Calculated properties

formula  symmetry  method  result
AuPd₈Te₂  C2/m, #12  DFT (r2SCAN)  ratio of the second-greatest to the greatest of the three principal plasma energies 0.99; share of sunlight that a flat surface absorbs 36 %; transmittance of daylight through a film 10 nm thick 24 %; plasmonic quality −ε1/ε2 at 633 nm 0.36; reflectance at 633 nm 62 %; contrast of the reflectance between polarisations at 633 nm 12 points
KBaCu2Te4  I4mm  r2SCAN+rVV10  width of the clear window above the lowest plasmon 0.22 eV; width of the hyperbolic range of photon energy 1.63 eV; chroma C* 35; lightness L* 53; redness a* 33; yellowness b* -8
cadmium tetraphosphide (CdP₄)  P2₁/c, #14  strained cells' stresses (r2SCAN+rVV10)  longitudinal modulus, as AMSET was given it 112 GPa
CdI2-type platinum(IV) selenide  -  r2SCAN+D3  computed excess of a free layer's least direct gap over its band gap 0.23 eV; depth of a free layer's highest filled level below the vacuum's 5.93 eV; step in the vacuum level across a free layer 0.00 eV; computed excess of a free layer's band gap over the crystal's 1.58 eV; net moment of a free layer 0 μB per nm²
germanium ditelluride (GeTe₂)  P2₁/c, #14  r2SCAN+rVV10  energy of formation -0.02 eV/atom
magnesium metaborate (MgB₂O₄)  P2₁/c, #14  DFT (r2SCAN)  density 3.29 g/cm³; energy above competing phases 45 meV/atom; cohesive energy 6.32 eV/atom
AlCd₂AgTe₄  I4̄2m, #121  Boltzmann equation in r2SCAN+rVV10  ratio of the best direction's lattice thermal conductivity to the worst's at 300 K by the Boltzmann equation in r2SCAN 1.00; lattice thermal conductivity in its worst direction at 300 K by the Boltzmann equation in r2SCAN 2.11 W/(m K); mean width of the phonons, as a share of their frequency, in r2SCAN with dispersion forces at 300 K 2.7 %; mean lattice thermal conductivity at 300 K by the Boltzmann equation in r2SCAN 2.11 W/(m K)
BeSr₂Si₂O₇  P4̄2₁m, #113  DFT (r2SCAN)  density 3.90 g/cm³; energy above competing phases 2 meV/atom; cohesive energy 6.27 eV/atom
Sc₅Se₇  C2/m, #12  DFT (r2SCAN)  volume 22.2 Å³/atom
ordered MgTe₀.₅Se₀.₅  P4̄m2, #115  r2SCAN+rVV10 with independent particles and HSE06's gap, at long wavelengths  long-wave birefringence by independent particles 0.015; long-wave refractive index by independent particles 2.19
La₃SbO(211)  Pm3̄m, #221  r2SCAN+rVV10  surface energy 1.04 J/m2
Ho4GaGe3  Pmm2  DFT (r2SCAN)  energy of formation -0.94 eV/atom
Hg2W3O8  P63mc  Boltzmann equation in r2SCAN+U  share of the lattice thermal conductivity that is tunnelling between modes at 300 K by the Boltzmann equation in r2SCAN+U 14.57 %; ratio of the best direction's lattice thermal conductivity to the worst's at 300 K by the Boltzmann equation in r2SCAN+U 1.29; lattice thermal conductivity in its worst direction at 300 K by the Boltzmann equation in r2SCAN+U 1.77 W/(m K); mean width of the phonons, as a share of their frequency, at 300 K by the Boltzmann equation in r2SCAN+U 2.34 %; mean lattice thermal conductivity in r2SCAN+U at 300 K 2.10 W/(m K)
BaIn2Bi  Cmcm  r2SCAN+rVV10  energy of formation -0.58 eV/atom
Pt₃ZnO₆  Cmmm, #65  DFT (r2SCAN)  lattice thermal conductivity in its best direction at 300 K by the Boltzmann equation in r2SCAN 27.67 W/(m K)
beryllium diphosphide (BeP₂)  C2/c, #15  r2SCAN's bands fitted to HSE06's (with spin-orbit coupling)  band gap of the bands used, in HSE06 with spin-orbit coupling 1.52 eV